According to HSE03, TaCrIrNi (No. 47) has a density of states within about 0.2 eV of the Fermi energy of 0.460 states/eV per atom, a spin polarisation of the electronic states near the Fermi level of -32.86 % and a highest spin moment of any atom of 2.780 Bohr magnetons.
At the vdW-DF-cx level, W4Ir2PtAg (Pmm2) (+1% biaxial strain in the (001) plane) shows a density of states within about 0.2 eV of the Fermi energy of 0.539 states/eV per atom.